Calculated properties

compound & symmetry & theory & B$_0$ [GPa] \\
\hline
W$_5$MoNi$_2$ & P-4m2 & hybrid DFT (HSE06) & 298 \\
RuNi$_4$Al$_5$ & C2/m & DFT-PBEsol & 181 \\
Al$_2$MoW$_4$ & R-3m & EAM (force field) & 204 \\
BaIr2PdGa4 & R-3m & DFT-PBEsol & 96 \\
PtGeTe & Pca2$_1$ & PET-MAD-S 1.6 (machine-learned potential) & 112 \\
V3CrPt4 & I4/mmm & PET-OMat-S (machine-learned potential) & 212 \\
zinc indium selenide & P-42m & vdW-DF-C09 & 43 \\
Sr8Ir4CoPt3 & R3m & SevenNet-l3i5 (machine-learned potential) & 17 \\
Rh3Ga2S2 & R-3m & DFT-PBEsol & 130 \\
AgZnTe$_2$ & I-42d & PET-OMat-S (machine-learned potential) & 40 \\
Cs$_2$U$_2$O$_6$BrCl & Pm & MACE-MPA-0 (machine-learned potential) & 21 \\
Fr$_3$KBr$_3$Cl & Amm2 & hybrid DFT (HSE06) & 11 \\
Sr$_2$CuO$_2$ClI & I4mm & DFT-PBEsol & 38 \\
PdRh$_3$Ni$_4$As$_2$P$_2$ & I4mm & DFT-PBEsol & 219 \\
Mo$_3$Cu & Pm-3n & EAM (force field) & 198 \\
BaPdAlSi2 & I-4m2, tetragonal & DFT-PBEsol & 88 \\